Compound, Space group, System, Functional, Remark, Core-level P 2p binding-energy shift (relative to P on Si's site at charge +1) [eV]
4H-silicon carbide, P6₃mc, "carbon vacancy defect neighboring phosphorus on the carbon site, 4H polytype, charge +1, on the C site with 4 Si at 1.89 Å and the C site with 4 Si at 1.88 to 1.90 Å, atom: P with 4 Si at 2.15 to 2.25 Å, part of the defect", PBEsol ΔSCF on r2SCAN geometries, "such values missed their lab check, which had only other elements", -2.77